Computed values

When the nitrogen-silicon pair (N_O–Si_Zr) in baddeleyite (zirconium dioxide) (charge 0, spin 1/2, on the O site with 4 Zr at a mean 2.21 Å, about C1 symmetry, nucleus: Zr with 6 O at 2.03 to 2.26 Å and 1 N at 2.46 Å, 2.46 Å from the atom with the most spin) is calculated with DD-PBE0 on HSE06 geometries (remark: this charge is never the stable one; the isotropic part is numerically unsure by about 3 MHz; the isotropic part lacks core polarization), the a_iso(⁹¹Zr) is -3.65 MHz.